First-principles data

We ran r2SCAN meta-GGA on a gallium atom occupying a niobium lattice site (Ga<sub>Nb</sub>) in orthorhombic KNbO<sub>3</sub> (1/6 substitution) and found that its substitutional energy is 7.98 eV.

When Bi<sub>6</sub>Sb<sub>4</sub>SeS [C2/m] is calculated with HSE06 hybrid DFT, the volume per atom is 29.9 Å3/atom.

We ran DFT (PBEsol) on BaCa<sub>2</sub>Zn<sub>11</sub> [Immm] and found that its calculated density is 6.040 g/cm^3, its mean nearest-neighbour distance is 2.686 Å, its lattice constant a is 4.428 Å, its unit-cell edge length b is 8.772 Å, its c lattice constant is 13.26 Å and its mean interatomic distance between calcium and its 17 nearest neighbouring atoms is 3.195 Å.

We ran PET-OMAD-S (machine-learned potential) on a neutral gallium-on-yttrium antisite (Ga<sub>Y</sub>) in Y<sub>3</sub>RhGa<sub>3</sub>Si<sub>2</sub> [P31m] (27-atom supercell, elemental reference states) and found that its ΔE<sub>f</sub> is 2.21 eV.

We ran DFT (PBEsol) on a fluorine atom occupying an oxygen lattice site (F<sub>O</sub>) (site 1 of 3) in Sr<sub>2</sub>GeO<sub>4</sub> [Ama2] (1/24 substitution) (remark: doubtful: a label or description may not fit the structure that was computed) and found that its ⟨d<sub>NN</sub>⟩ at the dopant site is 2.265 Å.

We ran SOGGA on a neutral Sb vacancy (5-fold site) in Ti2ZnSb3 [P-4m2] (24-atom cell, from the pure elements) (remark: doubtful: it includes the strain energy of another functional's geometry) and found that its ΔE<sub>f</sub> is 3.13 eV.

When a neutral vacancy on the indium sublattice (V<sub>In</sub>) in ordered In<sub>0.5</sub>Ga<sub>0.5</sub>F<sub>3</sub> [P-31c] (periodic cell with 48 atoms) is calculated with HSE06 hybrid DFT, the calculated energy gap between occupied and unoccupied states is 3.357 eV, the cell spin magnetic moment is 3 Bohr magnetons and the maximum atom-resolved spin moment is 0.488 Bohr magnetons.

We ran HSE06 hybrid DFT on a CoPd<sub>2</sub>(001) slab [C2/m] (17.8 Å thick layer) and found that its calculated bandgap energy is 0.00 eV.